DFT results

calcite lutetium orthoborate, ion: Cu, by: interstitial by the learned potential PET-MAD (on structures that it relaxed and DFT didn't) → ML-potential diffusion barrier for interstitial Cu 0.32 eV, MLIP copper interstitial migration energy for three-dimensional diffusion 1.08 eV
Sr4Al6O12Te (I-43m), ion: Cu, by: interstitial by the learned potential PET-MAD (on structures that it relaxed and DFT didn't) → ML-potential diffusion barrier for interstitial Cu 1.63 eV, MLIP copper interstitial migration energy for three-dimensional diffusion 1.63 eV